Computed values

LiBiPb2O6 in R3, No. 146, -1% (0001) biaxial strain
functional: PET-MAD-S 1.6 (machine-learned potential)
strain energy: 1.659 meV per atom
direction-averaged in-plane stress σip (positive for tension): -1.885 GPa

Hf4CrN5 in I4/m, No. 87, -3% (001) biaxial strain
functional: DFT (PBE)
electronic density of states near the Fermi level (within about 0.2 eV): 0.360 states/eV per atom
spin polarisation in the vicinity of the Fermi level: 16.54 %
highest spin magnetic moment among all atomic sites: 2.648 μ_B

WS2, 2D slab, under an in-plane biaxial strain of +2%
functional: GFN1-xTB (tight binding)
lowest Γ-point phonon frequency excluding acoustic modes (imaginary reported as negative): 300.4 cm-1

GeSiO4 in Cmmm
functional: hybrid DFT (HSE06)
calculated minimum direct band gap: 5.094 eV